DFT results

Formula & Symmetry & Method & Result \\
\hline
Zr4Nb3 & P21/m & r²SCAN & interband ε2 (0.5 eV) 165; interband ε2 (0.75 eV) 82; interband ε2 (1 eV) 48; interband ε2 (1.25 eV) 32; interband ε2 (1.5 eV) 22; interband ε2 (2 eV) 14 \\
monoclinic Sr₃Pd₂Sn₄ & C2/m, no. 12 & r²SCAN & interband ε2 (3 eV) 12; interband ε2 (5 eV) 6.0 \\
BaCo2Ga9 & P6/mmm & r²SCAN & interband ε2 (3 eV) 21; interband ε2 (5 eV) 9.4 \\
cubic ScPd₇ & Fm3̄m, no. 225 & r²SCAN & interband ε2 (0.5 eV) 103; interband ε2 (0.75 eV) 73; interband ε2 (1 eV) 50; interband ε2 (1.25 eV) 27; interband ε2 (1.5 eV) 20; interband ε2 (2 eV) 16 \\
tetragonal Mg₂PdAu₄Zn & P4/mmm, no. 123 & r²SCAN & interband ε2 (0.5 eV) 77; interband ε2 (0.75 eV) 42; interband ε2 (1 eV) 20; interband ε2 (1.25 eV) 14; interband ε2 (1.5 eV) 11; interband ε2 (2 eV) 11 \\
trigonal Ce₂PaO₆ & P3̄m1, no. 164 & r²SCAN & interband ε2 (3 eV) 0.28; interband ε2 (5 eV) 4.7 \\
Ca2Pd3PtAl4 & P-4m2 & r²SCAN & interband ε2 (3 eV) 4.7; interband ε2 (5 eV) 5.4 \\
hexagonal LaPt₂Au₃ & P6/mmm, no. 191 & r²SCAN & interband ε2 (3 eV) 12; interband ε2 (5 eV) 6.2 \\
hexagonal ZrOsAs & P6̄2m, no. 189 & r²SCAN & interband ε2 (3 eV) 19; interband ε2 (5 eV) 10 \\
DyNiGe2 & Cmcm & r²SCAN & interband ε2 (3 eV) 13; interband ε2 (5 eV) 11 \\
tetragonal EuOsIrSi₂ & I4̄m2, no. 119 & r²SCAN & interband ε2 (3 eV) 11; interband ε2 (5 eV) 7.7 \\
hexagonal MgFe₆Sn₆ & P6/mmm, no. 191 & r²SCAN & interband ε2 (0.5 eV) 58; interband ε2 (0.75 eV) 42; interband ε2 (1 eV) 40; interband ε2 (1.25 eV) 38; interband ε2 (1.5 eV) 27; interband ε2 (2 eV) 23 \\
orthorhombic Y₂Zn₂Ga₃ & Cmcm, no. 63 & r²SCAN & interband ε2 (3 eV) 15; interband ε2 (5 eV) 9.0 \\
MgCuSn & F-43m & r²SCAN & interband ε2 (0.5 eV) 35; interband ε2 (0.75 eV) 19; interband ε2 (1 eV) 6.5; interband ε2 (1.25 eV) 3.3; interband ε2 (1.5 eV) 2.0; interband ε2 (2 eV) 1.0 \\
hexagonal Mg₁₅Zn & P6̄m2, no. 187 & r²SCAN & interband ε2 (0.5 eV) 76; interband ε2 (0.75 eV) 108; interband ε2 (1 eV) 110; interband ε2 (1.25 eV) 52; interband ε2 (1.5 eV) 25; interband ε2 (2 eV) 8.4 \\
cubic Nb₂VW & Fm3̄m, no. 225 & r²SCAN & interband ε2 (0.5 eV) 93; interband ε2 (0.75 eV) 56; interband ε2 (1 eV) 62; interband ε2 (1.25 eV) 35; interband ε2 (1.5 eV) 24; interband ε2 (2 eV) 24 \\
orthorhombic Sc₂Hf₃Al & Cmmm, no. 65 & r²SCAN & interband ε2 (3 eV) 13; interband ε2 (5 eV) 6.5 \\
tetragonal ZrMn₂Si₂ & I4/mmm, no. 139 & r²SCAN & interband ε2 (3 eV) 12; interband ε2 (5 eV) 11 \\
cubic TaNbFe₂ & Fm3̄m, no. 225 & r²SCAN & interband ε2 (0.5 eV) 29; interband ε2 (0.75 eV) 25; interband ε2 (1 eV) 33; interband ε2 (1.25 eV) 36; interband ε2 (1.5 eV) 29; interband ε2 (2 eV) 22 \\
YIrSi2 & Immm & r²SCAN & interband ε2 (0.5 eV) 38; interband ε2 (0.75 eV) 26; interband ε2 (1 eV) 22; interband ε2 (1.25 eV) 20; interband ε2 (1.5 eV) 17; interband ε2 (2 eV) 14 \\
monoclinic Sn₄SeS₅ & C2/m, no. 12 & r2SCAN+rVV10 & interband ε2 (3 eV) 8.4; interband ε2 (5 eV) 10 \\
monoclinic Sr₂Pd₂In & C2/c, no. 15 & r²SCAN & interband ε2 (0.5 eV) 62; interband ε2 (0.75 eV) 51; interband ε2 (1 eV) 37; interband ε2 (1.25 eV) 31; interband ε2 (1.5 eV) 20; interband ε2 (2 eV) 12 \\
trigonal BaSr₃Al₈ & P3m1, no. 156 & r²SCAN & interband ε2 (3 eV) 13; interband ε2 (5 eV) 4.4 \\
monoclinic Th₄Sb₂AsP & P2/m, no. 10 & r2SCAN+rVV10 & interband ε2 (0.5 eV) 66; interband ε2 (0.75 eV) 22; interband ε2 (1 eV) 30; interband ε2 (1.25 eV) 15; interband ε2 (1.5 eV) 8.3; interband ε2 (2 eV) 6.0 \\
hexagonal BaNi₄Ga₆ & P6̄m2, no. 187 & r²SCAN & interband ε2 (3 eV) 13; interband ε2 (5 eV) 8.9 \\
Y4P3S & I4/mmm & r²SCAN & interband ε2 (0.5 eV) 5.3; interband ε2 (0.75 eV) 1.4; interband ε2 (1 eV) 0.58; interband ε2 (1.25 eV) 0.36; interband ε2 (1.5 eV) 0.59; interband ε2 (2 eV) 4.7 \\
hexagonal Ho₅Ge₃C & P6₃/mcm, no. 193 & r²SCAN & interband ε2 (3 eV) 11; interband ε2 (5 eV) 9.1 \\
tetragonal CrNi₉In₂ & P4/mmm, no. 123 & r²SCAN & interband ε2 (3 eV) 11; interband ε2 (5 eV) 7.3 \\
tetragonal La₂Pd₅Ga & I4mm, no. 107 & r²SCAN & interband ε2 (0.5 eV) 36; interband ε2 (0.75 eV) 52; interband ε2 (1 eV) 41; interband ε2 (1.25 eV) 34; interband ε2 (1.5 eV) 22; interband ε2 (2 eV) 16 \\
tetragonal Pd₂Pt₂SeS₃ & P4̄m2, no. 115 & r²SCAN & interband ε2 (0.5 eV) 1.7; interband ε2 (0.75 eV) 1.1; interband ε2 (1 eV) 1.2; interband ε2 (1.25 eV) 4.8; interband ε2 (1.5 eV) 7.6; interband ε2 (2 eV) 15 \\
tetragonal ThIr₂Ge₂ & P4/nmm, no. 129 & r²SCAN & interband ε2 (3 eV) 14; interband ε2 (5 eV) 13 \\
tetragonal HfNb₂Au & P4mm, no. 99 & r²SCAN & interband ε2 (3 eV) 16; interband ε2 (5 eV) 9.9 \\